Computed values

Crystal, Symmetry, System, experiment, Method, Remark, Result
monoclinic Pd2PSb2I, "P21, monoclinic", in the unit cell of Pd2PSb2Br, -, DFT-r2SCAN, -, density of states within about 0.4 eV of the Fermi level 0.361 states/eV per atom
hexagonal TaW2ReS8, "P-6m2, hexagonal", -, -, DFT-PBE, -, density of states within about 0.4 eV of the Fermi level 0.364 states/eV per atom; spin polarisation near the Fermi level 13.59 %; largest spin moment on one atom 0.500 μB
NbMo3S8, Imm2, "-2.4% uniaxial strain along [100], other dimensions held", -, PBE+D3(BJ), doubtful, density of states within about 0.4 eV of the Fermi level 0.245 states/eV per atom
Mo3ReS8, Imm2, -2% biaxial strain in the (010) plane, -, GFN1-xTB (tight binding), -, density of states within about 0.4 eV of the Fermi level 0.257 states/eV per atom
trigonal HfTaMoC3, "P-3m1, trigonal", pressurized to 5 GPa, -, DFT-PBEsol, -, density of states within about 0.4 eV of the Fermi level 0.342 states/eV per atom
trigonal InVC2, "P3m1, trigonal", "P3m1-ordered, unlike-pair fraction 10%", -, DFT-r2SCAN, doubtful: a label or description may not fit the structure that was computed, density of states within about 0.4 eV of the Fermi level 0.514 states/eV per atom
Au3Cu5Sb8, P-3m1, -2% biaxial strain in the (0001) plane, -, DFT-PBEsol, -, "density of states within about 0.4 eV of the Fermi level 0.425 states/eV per atom; energy relative to the unstrained cell 7.439 meV/atom; mean in-plane stress, positive in tension -2.929 GPa"
tetragonal Nb3MoCo8, "P-4m2, tetragonal", -, -, DFT-r2SCAN, -, density of states within about 0.4 eV of the Fermi level 1.031 states/eV per atom; spin polarisation near the Fermi level -10.94 %; largest spin moment on one atom 1.719 μB
monoclinic Hf2Zr2Se5Te3, "Pm, monoclinic", -, -, PBE+D3(BJ), -, density of states within about 0.4 eV of the Fermi level 0.228 states/eV per atom
ScBAs2, Cm, -, -, r²SCAN+D3(BJ)+SOC, -, density of states within about 0.4 eV of the Fermi level 0.221 states/eV per atom
TaMoS2Se2, P3m1, -1.5% biaxial strain in the (0001) plane, -, DFT-r2SCAN, -, density of states within about 0.4 eV of the Fermi level 0.336 states/eV per atom
monoclinic HfZr2TaTe8, "P2/m, monoclinic", -, -, optB88-vdW, -, density of states within about 0.4 eV of the Fermi level 0.420 states/eV per atom
hexagonal Zr5AgSb3, "P63/mcm, hexagonal", -1.6% axial strain in the [11-20] direction, -, DFT-PBE, -, "density of states within about 0.4 eV of the Fermi level 0.655 states/eV per atom; energy relative to the unstrained cell 3.169 meV/atom; uniaxial stress, positive in tension -2.930 GPa"
spinel iron thiochromite, "Fd-3m, cubic", "(001) biaxial strain, ε = -0.5%", -, DFT-PBE, not the ground state; doubtful, density of states within about 0.4 eV of the Fermi level 0.652 states/eV per atom; spin polarisation near the Fermi level -38.81 %
ZrNi4As2, P42/mnm, -, -, DFT (LDA), -, density of states within about 0.4 eV of the Fermi level 0.722 states/eV per atom
orthorhombic WFe, "Cmmm, orthorhombic", "(001) biaxial strain, ε = -2.4%", -, WC, -, density of states within about 0.4 eV of the Fermi level 0.789 states/eV per atom; largest spin moment on one atom 1.897 μB
Co3Ni2Si10, C2/m, -1% uniaxial strain along [001], -, DFT-PBE, -, "density of states within about 0.4 eV of the Fermi level 0.228 states/eV per atom; energy relative to the unstrained cell 1.086 meV/atom; uniaxial stress, positive in tension -2.679 GPa"
trigonal BiTaC2, "P3m1, trigonal", -, -, DFT (LDA), -, density of states within about 0.4 eV of the Fermi level 0.344 states/eV per atom
V2CoNiSi8, R3m, -1% biaxial strain in the (0001) plane, -, DFT-PBEsol, -, density of states within about 0.4 eV of the Fermi level 0.441 states/eV per atom
hexagonal Zr4Al3C6, "P63/mmc, hexagonal", pressurized to 5 GPa, -, DFT-r2SCAN, -, density of states within about 0.4 eV of the Fermi level 0.085 states/eV per atom
TiS, Fm-3m, -, -, DFT-PBE, -, density of states within about 0.4 eV of the Fermi level 0.953 states/eV per atom
tetragonal lithium iron arsenide (LiFeAs), "P4/nmm, tetragonal", -, -, DFT-PBEsol, -, density of states within about 0.4 eV of the Fermi level 0.595 states/eV per atom; largest spin moment on one atom 0.404 μB
VFe, Cmmm, -, "VFe (Pm-3m): ordered moment 0.9 μB (for Fe, ordered alloy, sublattice average, slight atomic disorder, neutron diffraction)", PBE+rVV10L, -, density of states within about 0.4 eV of the Fermi level 0.927 states/eV per atom; largest spin moment on one atom 1.527 μB
Ru3IrO8, C2/m, +1.5% biaxial strain in the (001) plane, -, revTPSS, -, density of states within about 0.4 eV of the Fermi level 0.496 states/eV per atom
CoNi3Si8, C2/m, -, -, DFT (LDA), -, density of states within about 0.4 eV of the Fermi level 0.197 states/eV per atom
tetragonal MgVPCl, "P4/mmm, tetragonal", "(001) biaxial strain, ε = -1.5%", -, DFT-PBE, doubtful, density of states within about 0.4 eV of the Fermi level 0.634 states/eV per atom
rhombohedral Mn5CuSe6, "R-3, rhombohedral", -, -, PW91, not the ground state, density of states within about 0.4 eV of the Fermi level 0.634 states/eV per atom; spin polarisation near the Fermi level 11.85 %; largest spin moment on one atom 4.021 μB
orthorhombic MgAl2, "Fmmm, orthorhombic", -, -, DFT-PBE, -, density of states within about 0.4 eV of the Fermi level 0.411 states/eV per atom
Co10NiPd, P3m1, -, -, WC, -, density of states within about 0.4 eV of the Fermi level 0.993 states/eV per atom; spin polarisation near the Fermi level -58.68 %; largest spin moment on one atom 1.787 μB
Mn3PtZn4, Cmmm, spins alternating (100) planes, -, DFT-PBEsol, -, density of states within about 0.4 eV of the Fermi level 0.662 states/eV per atom; largest spin moment on one atom 2.989 μB; energy relative to the ferromagnetic start 37.93 meV per Mn atom
TaNb5N6, P-6m2, "+2.4% biaxial strain in the (0001) plane, other dimensions held", -, DFT-PBE, -, "density of states within about 0.4 eV of the Fermi level 0.240 states/eV per atom; energy relative to the unstrained cell 28.45 meV/atom; mean in-plane stress, positive in tension 17.06 GPa"
hexagonal LiNbS2, "P-6m2, hexagonal", "-1.5% biaxial strain in (0001), no Poisson relaxation", -, DFT-PBE, -, "density of states within about 0.4 eV of the Fermi level 0.325 states/eV per atom; energy relative to the unstrained cell 4.547 meV/atom; mean in-plane stress, positive in tension -3.006 GPa"